Calculated properties

| Formula | Symmetry | Case | Functional | Remark | Substitution energy E_sub [eV] |
|---|---|---|---|---|---|
| tetragonal PtS | P4_2/mmc | cadmium incorporated on the platinum sublattice, substitution level 1/16 | DFT-HSE06 | doubtful: it includes the strain energy of another functional's geometry | 0.51 |
| tetragonal Sr3Ni4Sb4 | I-42m | calcium incorporated on the strontium sublattice, substitution level 1/9 | optB88-vdW | doubtful: it includes the strain energy of another functional's geometry | 0.04 |
| monoclinic Bi3AsS3 | P2_1/m | germanium incorporated on the arsenic sublattice, substitution level 1/4 | SevenNet-0 (machine-learned potential) | - | 0.60 |
| Cu2RhSe4 | P2/m | P substituting for Se (next to 2 Cu and 2 Rh), 1 in 16 | GAM | - | 0.71 |
| Rb2NaCuF6 | Fm-3m | Cd substituting for Cu, 1 in 4 | DFT-PBEsol | - | -0.02 |
| orthorhombic Mg2Pt3Al | Cmmm | cadmium incorporated on the magnesium sublattice (site 3 of 3), substitution level 1/12 | SevenNet-0 (machine-learned potential) | - | 1.15 |
| orthorhombic W2VReS8 | Pmm2 | bromine incorporated on the sulfur sublattice (site 4 of 4), substitution level 1/16 | HSE06+D3(BJ) | doubtful: it includes the strain energy of another functional's geometry | 1.56 |
| cubic FrCrN2 | Fd-3m | manganese incorporated on the chromium sublattice, substitution level 1/8 | DFT-PBEsol | - | 0.58 |
| trigonal TaWSe2Te2 | P3m1 | sulfur incorporated on the selenium sublattice (site 2 of 4), substitution level 1/12 | optB88-vdW | doubtful: it includes the strain energy of another functional's geometry | -0.64 |
| tetragonal Ir8In | I4/mmm | copper incorporated on the iridium sublattice (next to 2 In and 10 Ir), substitution level 1/24 | DFT-PBEsol | - | 0.09 |
| Nb2O5 | P-1 | Sn substituting for Nb, 1 in 8 | DFT-HSE06 | - | 6.29 |
| tetragonal YbBi2O4I | P4/mmm | nitrogen incorporated on the oxygen sublattice, substitution level 1/16 | r2SCAN+D3(BJ) | - | 4.83 |